compound, space group, case, method, remark, defect formation energy [eV]
C₄Mo₃W, Pmm2, "neutral V_Mo (site 1 of 2), 32-atom cell, from the pure elements", PW91, doubtful: it includes the strain energy of another functional's geometry, 5.9
N₃Ti₂Zr, P2/m, "neutral V_N (site 1 of 4), 24-atom cell, from the pure elements", MACE-MPA-0 (machine-learned potential), -, 2.7
wolframite-type zinc tungstate, -, "neutral V_W, 24-atom cell, from the pure elements", PBEsol, -, 16.9
WC-type niobium nitride, -, "neutral Hᵢ, 36-atom cell, N-rich", PW91, doubtful: it includes the strain energy of another functional's geometry, 0.8
GeSeTh, I4/mmm, "neutral V_Se, 30-atom cell, from the pure elements", PBEsol, -, 4.1
Hf3ZrCN3, R3m, "neutral N vacancy (site 1 of 3), 32-atom cell, from the pure elements", PET-OMat-S (machine-learned potential), -, 3.7
GaZr₂, I4/mcm, "neutral V_Ga, 24-atom cell, Zr-rich", PBE, -, 1.1
ruthenium(IV) oxide, P4₂/mnm, "neutral Hᵢ, 24-atom cell, Ru-rich", PBEsol, -, -0.2
AuNi, R3̄m, "neutral Ni_Au, 32-atom cell, Au-rich", PBE, -, -0.4
AlAsGaSb, R3m, "neutral V_Al, 28-atom cell, from the pure elements", PBE, -, 2.3
C₂Ge₃Si₃Sn₂, Cm, "neutral Ge_Sn (4-fold site), 30-atom cell, from the pure elements", r²SCAN, doubtful: it includes the strain energy of another functional's geometry, -1.0
TiSiC2, P3m1, "neutral C vacancy (next to 3 Si and 1 Ti), 36-atom cell, from the pure elements", PBEsol, -, 2.4
CuAl2, Cmmm, "neutral Al-on-Cu antisite, 36-atom cell, Cu-rich", PBEsol, -, 0.3
δ-titanium hydride, Fm3̄m, "neutral Nᵢ, 48-atom cell, H-rich", PBEsol, -, -0.1
pyrite-type ruthenium disulfide, Pa3̄, "neutral S_Ru, 24-atom cell, Ru-rich", PBEsol, -, 6.3
AsIn₂Sb, P3m1, "neutral Inᵢ, 36-atom cell, from the pure elements", r²SCAN, doubtful, 1.5